DFT results

[r2SCAN] PtAg (R-3m), on the lattice of PtCu (remark: without LO-TO splitting): highest Γ-point phonon frequency = 306 1/cm
[PBEsol] half-Heusler ScPtSb (F-43m) (remark: without LO-TO splitting): highest Γ-point phonon frequency = 228 1/cm